DFT results

Formula & Space group & Case & Method & Remark & ΔE$_{sub}$ [eV] \\
\hline
Sc7NiCl12 & R-3 & Ca substituting for Sc (next to 6 Cl), 1 in 14 & SOGGA11 & doubtful: it includes the strain energy of another functional's geometry & -1.7 \\
IGZO & R3m, no. 160 & point defect $\mathrm{Br_{O}}$ (next to 3 Ga), 1-in-28 replacement & r²SCAN+rVV10 & - & 6.1 \\
CsTi$_{5}$Se$_{8}$ & C2/m, no. 12 & point defect $\mathrm{Br_{Se}}$ (site 3 of 4), 1-in-16 replacement & HSE06 & doubtful: it includes the strain energy of another functional's geometry & 0.2 \\
Mn$_{3}$CoAl$_{4}$ & P4/mmm, no. 123 & point defect $\mathrm{Ge_{Al}}$ (12-fold site), 1-in-16 replacement & PBEsol & - & 0.2 \\
Sc$_{4}$BiAs$_{2}$ & P2$_{1}$/m, no. 11 & point defect $\mathrm{Pb_{Bi}}$, 1-in-4 replacement & r²SCAN+SOC & doubtful: it includes the strain energy of another functional's geometry & 0.4 \\
Sc$_{2}$IrAg & P4/mmm, no. 123 & point defect $\mathrm{Ru_{Ir}}$, 1-in-8 replacement & HSE06 & - & 0.8 \\
RbAgO2 & Pmmm & F substituting for O, 1 in 16 & PBEsol & - & -1.3 \\
In$_{2}$Ga$_{4}$As$_{5}$Sb & Pm, no. 6 & point defect $\mathrm{Si_{Ga}}$ (site 1 of 4), 1-in-8 replacement & r²SCAN & doubtful & 1.4 \\